Mn6Si [R-3m] was studied in HSE06, where its theoretical band gap equals 0.00 eV.
CsAgBr2 [P4/nmm] was studied in optB88-vdW, where its theoretical band gap equals 1.81 eV.